First-principles data

Compound  Case  Theory  Remark  Result
hydrogen interstitial defect in a-In-W-O, In/W = 14/1  E_F at CBM, ½H2 as reference state, 156-atom structure no. 6  DD-PBE0  a learned potential made the glass; not checked against measurements  min. E_f over sites (charge state +1) -1.30 eV; lowest formation energy over sites at charge -1, considering only hydride configurations at -1 0.67 eV; minimum formation energy across sites in the -1 charge state (O–H configuration with two electrons trapped nearby) 0.16 eV
AlF adlayer on the Ir(100) surface  supercell area of 1.19 nm²  harmonic free energies on rev-vdW-DF2  not checked against measurements; rough, and ignores reactions; a lower bound, as no denser layer was counted  steady coverage at thermodynamic equilibrium under 10 Pa AlF at 200 °C 13.4 per nm²; steady coverage at thermodynamic equilibrium under 10 Pa AlF at 300 °C 13.4 per nm²; steady coverage at thermodynamic equilibrium under 10 Pa AlF at 400 °C 13.4 per nm²
In-N bond breaking by H3PO4(aq) in InN modeled as an In(OH)2(H2O)-NH2 cluster  3 extra explicit H2O, [etchant] = 1 M, incoming ligand coordinates to the metal first  ωB97M-V/SMD//B3LYP-D4  this method missed its lab check; the change with temperature is unreliable; the metal has fewer neighbors than in many solids, so may react far more easily than its film; the metal may hold too few waters; ωB97M-V's barriers on metals are below measured ones  ΔG‡ at 80 °C (maximum rise in G from the reactants or any prior minimum) 54.3 kJ/mol; log10(k_Eyring/s⁻¹) per bond at 80 °C with 1 mol/L etchant 4.8; ΔG‡ at 160 °C (maximum rise in G from the reactants or any prior minimum) 53.4 kJ/mol; log10(k_Eyring/s⁻¹) per bond at 160 °C with 1 mol/L etchant 6.5
initially bare ZrN(100) with 2.4 × 10¹⁴ N cm⁻² replaced by O  reaction N(surface) + 1/2 O2(g) → O(surface) + 1/2 N2(g), 0.84 nm² supercell  RPBE//r2SCAN+rVV10  not checked against measurements  ΔE_r averaged over coverage from 0 to this value -1.82 eV